[transition-state theory on rev-vdW-DF2//r2SCAN+rVV10] bare C54-TiSi2(001), reaction Mo(cht)(CO)3 → Mo(cht)(CO)2* + CO* (Mo(cht)(CO)3 = tricarbonyl(cycloheptatriene)molybdenum), 1.57 nm² cell, gas at 10 Pa (remark: this method missed its lab check on sticking probabilities; a lower, reacted state exists; a structure isn't fully relaxed; includes a rearrangement of the surface; its electronic state is in doubt; other bonds change too; the adsorbed molecule has a nearly broken bond; the product can fall back, so it assumes a further step that takes 1 s; the slab has a lower form): log10 of the net turnover frequency in s⁻¹ at 150 °C, neglecting competing reactions = 1.3, log10 of the net turnover frequency in s⁻¹ at 250 °C, neglecting competing reactions = 1.1, log10 of the net turnover frequency in s⁻¹ at 350 °C, neglecting competing reactions = 1.0, log10 of the net turnover frequency in s⁻¹ at 450 °C, neglecting competing reactions = 0.9
[r2SCAN] monoclinic HfO2 in P21/c, Ti on Hf's site, net spin 1 μB at charge -1 and 2 μB at charge -2 (remark: the host also self-traps holes; such energies were too low in their lab check): classical (Franck-Condon) emission energy for radiative hole capture at charge -2 = 3.71 eV
[r2SCAN+rVV10//rev-vdW-DF2] SiHCl3 adsorbed on Co/Si-terminated CoSi2(110) (remark: the same calculation in rev-vdW-DF2 missed its lab check on binding energies; some starts fell apart, so it may be short-lived): harmonic ΔG_ads at 200 °C, 10 Pa = 0.73 eV, harmonic ΔG_ads at 300 °C, 10 Pa = 0.97 eV, harmonic ΔG_ads at 400 °C, 10 Pa = 1.20 eV
[HSE06 ΔSCF on r2SCAN+rVV10 geometries] bare amorphous InGaZnO4 substrate, N atom (in C2H6N; bonded to 2 C, and to Ga of the surface) of reacted Ti(NMe2)4 (split into C6H18N3Ti (on O and Zn) and C2H6N (on Ga)), areal coverage of 0.86 per square nanometer (remark: not checked against measurements; one small patch, and a learned potential made the glass; other products may be lower): N 1s core-electron binding energy shift ΔCEBE relative to N with 2 C and Ti as bonded neighbours in Ti(NMe2)4 vapour = 0.87 eV
[scalar-relativistic Hartree-Fock] isolated C⁰–Ti⁰ atom pair, lowest state identified, spin-unrestricted SCF (remark: unlike r2SCAN's): net number of unpaired electrons at 0.125 Å = 2, net number of unpaired electrons at 0.15 Å = 2, net number of unpaired electrons at 0.2 Å = 2, net number of unpaired electrons at 0.25 Å = 2, net number of unpaired electrons at 0.3 Å = 2, net number of unpaired electrons at 0.35 Å = 2
[PBE0-D3(BJ)//ωB97X-D3(BJ)] the gas-phase dissociation Pt(C2H4)(CO)3 → Pt(CO)3 + C2H4 (remark: not checked against measurements): bond cleavage energy at 0 K = 0.41 eV
[rev-vdW-DF2] reaction Ru(cyclo[CCHCHCHCH])(Cp)* → Ru(Cp)* + cyclo[CCHCHCHCH]* on Ru(0001) (remark: this method missed its lab check): activation energy from the adsorbed reactant = 0.79 eV
[ωB97M-V//ωB97X-D3(BJ)] gaseous CH2CN, name: cyanomethyl radical: IP_ad = 10.21 eV, AEA = 1.55 eV
[rev-vdW-DF2//r2SCAN+rVV10] (0001)-oriented GaN with OH (θ = 0.75) and H2O (θ = 0.25) preadsorbed on separate top Ga atoms, plus HF adsorbed at an areal density of 1.0 × 10¹⁴ cm⁻², reaction HF(g) → HF(surface, split or whole), 1.05 nm² surface cell (remark: not checked against measurements; the polar slab has an unscreened field; the starting surface has a lower form): coverage-averaged reaction energy, 0 → this coverage = -1.18 eV
[transition-state theory on HSE06-D3(BJ)//r2SCAN+rVV10] amorphous Si3N4 with 4.3 NH2 and 4.3 NH per nm², carrying the product of Mo(C6H6)2 → Mo(C6H6)* + C6H6, reaction Mo(C6H6)* + H2 → MoH(C6H6·H)*, surface cell area 1.16 nm², p = 10 Pa (remark: not checked against measurements; a lower path may exist; includes a rearrangement of the surface; its edge-sharing tetrahedra may be unusually reactive; one patch of a glass that a learned potential made; the adsorbed molecule has a nearly broken bond; the precursor's own reaction is doubtful; the slab has a lower form; with estimated vibrations): activation energy of the reaction from the adsorbed state, from the local Arrhenius slope at 250 °C = 0.84 eV, log10 of the first-order rate constant for reaction of the adsorbed species, in s⁻¹, at 250 °C = 4.5, log10 of the forward rate per site in s⁻¹ at 250 °C, ignoring the reverse reaction = -4.5
[HSE06 on r2SCAN+rVV10 geometries] polar Pca2₁ phase of ZrO2 with 6.25 cat.% Al and compensating vacancies on 1.56% of O sites, epitaxial constraint: polar phase (001), biaxial strain -3%, orientation of lowest energy for this phase, 1 SQS, Zr30Al2O63 (remark: not checked against measurements): energy difference from the polar Pca2_1 film, E − E_film(Pca2_1) = -52.5 meV per formula unit
[HSE06] N replacing O, plus added F, near the interface of an amorphous Al2O3 layer on amorphous InGaZnO4, in the amorphous InGaZnO4, 6.5 Å away from interface 1 (remark: one site in one model; includes a wider rearrangement of the stack; an unsure charge correction; its depth differs with its charge; not checked against measurements): E_bind (> 0 if bound) relative to interstitial F 6.3 Å into amorphous InGaZnO4, EF at VBM (a-InGaZnO4) = 1.27 eV, binding energy versus interstitial F 6.3 Å into amorphous InGaZnO4, positive if bound, EF at the center of the a-InGaZnO4 band gap = 2.09 eV